Simulation summary

Compound	Space group	Case	Functional	Remark	Result
tetragonal molybdenum disilicide	No. 139	Hf atom occupying a Si lattice site	DFT-PBEsol	not checked against measurements	formation energy above that of the most favorable Hf site, at the Mo-rich extreme where the formation energy of a native defect falls to zero 0.00 eV; formation energy above that of the most favorable Hf site, at the Si-rich extreme where the formation energy of a native defect falls to zero 5.70 eV; defect formation energy relative to the lowest-energy Hf site, with chemical potentials halfway between their extremes 1.39 eV
cubic cobalt disilicide	No. 225	Hf interstitial	DFT (r2SCAN)	not checked against measurements	formation energy above that of the most favorable Hf site, at the Co-rich extreme where the formation energy of a native defect falls to zero 0.00 eV; formation energy above that of the most favorable Hf site, at the Si-rich extreme where the formation energy of a native defect falls to zero 0.00 eV; defect formation energy relative to the lowest-energy Hf site, with chemical potentials halfway between their extremes 0.00 eV
cubic cobalt monosilicide	No. 198	Hf atom occupying a Co lattice site	DFT-PBEsol	not checked against measurements; may not be converged with the cell's size	formation energy above that of the most favorable Hf site, at the Co-rich extreme where the formation energy of a native defect falls to zero 3.99 eV; formation energy above that of the most favorable Hf site, at the Si-rich extreme where the formation energy of a native defect falls to zero 0.00 eV; defect formation energy relative to the lowest-energy Hf site, with chemical potentials halfway between their extremes 1.95 eV
cubic scandium trialuminide	No. 221	Hf atom occupying a Sc lattice site	DFT (r2SCAN)	not checked against measurements	formation energy above that of the most favorable Hf site, at the Al-rich extreme where the formation energy of a native defect falls to zero 0.00 eV; formation energy above that of the most favorable Hf site, at the Sc-rich extreme where the formation energy of a native defect falls to zero 0.00 eV; defect formation energy relative to the lowest-energy Hf site, with chemical potentials halfway between their extremes 0.00 eV